Calculated properties

Q: What does ωB97M-V//ωB97X-D3(BJ) give for the gas-phase dissociative ionization e⁻ + Mo(OMe) → Mo⁺ + OCH3 + 2 e⁻ (remark: not checked against measurements)?
A: The 0 K thermochemical threshold energy is 9.93 eV.

Q: What does PBE0-D3(BJ)//ωB97X-D3(BJ) give for the gas-phase dissociative ionization e⁻ + C5F10O → i-C3F7⁺ + CF3CO + 2 e⁻ (parent molecule: perfluoro(3-methyl-2-butanone))?
A: The 0 K thermochemical threshold energy is 13.13 eV.

Task: estimate the ωB97M-V//ωB97X-D3(BJ) result for formation of rearranged OAc⁺ from In(OAc) by electron impact in the gas phase (other products: In + 2e⁻) (remark: not checked against measurements).
Answer: 0 K thermochemical threshold energy 12.02 eV

Q: What does CCSD(T)//ωB97X-D3(BJ) give for dissociative electron attachment to gas-phase GeHFCl2 yielding F⁻ and GeHCl2 (remark: not checked against measurements)?
A: The 0 K thermochemical threshold energy is 2.03 eV.

Q: What does ωB97M-V//ωB97X-D3(BJ) give for the gas-phase dissociative ionization e⁻ + Si(OMe)3(OiPr) → Si(OMe)2(OiPr)⁺ + OCH3 + 2 e⁻ (remark: not checked against measurements)?
A: The 0 K thermochemical threshold energy is 11.15 eV.

Q: What does r²SCAN-D4//ωB97X-D3(BJ) give for the gas-phase dissociative ionization e⁻ + MoHF5 → MoF5⁺ + H + 2 e⁻ (remark: not checked against measurements)?
A: The 0 K thermochemical threshold energy is 11.07 eV.

Q: What does r²SCAN-D4//ωB97X-D3(BJ) give for the gas-phase ion-pair formation e⁻ + PH2Br → PH2⁺ + Br⁻ + e⁻ (remark: not checked against measurements)?
A: The 0 K thermochemical threshold energy is 9.53 eV.

Task: estimate the ωB97M-V//ωB97X-D3(BJ) result for electron ionization of gaseous CH3CHF with neutral loss of CHF to leave CH3⁺ and 2 free electrons (parent molecule: 1-fluoroethyl radical) (remark: not checked against measurements).
Answer: 0 K thermochemical threshold energy 13.48 eV

Q: What does CCSD(T)//ωB97X-D3(BJ) give for the gas-phase ion-pair formation e⁻ + AlMe2(NH3) → AlMe(NH3)⁺ + CH3⁻ + e⁻ (remark: not checked against measurements)?
A: The 0 K thermochemical threshold energy is 8.56 eV.

Q: What does ωB97M-V//ωB97X-D3(BJ) give for the gas-phase dissociative ionization e⁻ + SO2Cl2 → SO2Cl⁺ + Cl + 2 e⁻ (remark: not checked against measurements)?
A: The 0 K thermochemical threshold energy is 12.47 eV.

Q: What does r²SCAN-D4//ωB97X-D3(BJ) give for the gas-phase dissociative electron attachment e⁻ + AlMe3(SMe2) → AlMe3⁻ + Me2S (remark: not checked against measurements)?
A: The 0 K thermochemical threshold energy is 0.71 eV.

Q: What does B2GP-PLYP-D3(BJ)//ωB97X-D3(BJ) give for the gas-phase dissociative electron attachment e⁻ + Si(vinyl)Cl2 → Si(vinyl)Cl⁻ + Cl (remark: not checked against measurements)?
A: The 0 K thermochemical threshold energy is 2.17 eV.

Q: What does PBE0-D3(BJ)//ωB97X-D3(BJ) give for electron-impact ion-pair dissociation of gas-phase [CuF]2 into CuF⁺ and CuF⁻ (remark: not checked against measurements; the double hybrid and the other functionals disagree)?
A: The 0 K thermochemical threshold energy is 10.79 eV.

Q: What does CCSD(T)//ωB97X-D3(BJ) give for the electron-impact fragmentation of SiH2FBr gas into the cation SiHFBr⁺ and the atomic anion H⁻ (remark: not checked against measurements)?
A: The 0 K thermochemical threshold energy is 11.14 eV.

Task: estimate the B2GP-PLYP-D3(BJ)//ωB97X-D3(BJ) result for the gas-phase dissociative ionization e⁻ + Ru(CO)2(N2) → Ru(CO)(N2) + CO⁺ + 2 e⁻ (remark: not checked against measurements).
Answer: 0 K thermochemical threshold energy 16.12 eV

Q: What does ωB97M-V//ωB97X-D3(BJ) give for the gas-phase dissociative ionization e⁻ + Sn(O)Me → SnMe⁺ + O + 2 e⁻ (remark: not checked against measurements)?
A: The 0 K thermochemical threshold energy is 10.33 eV.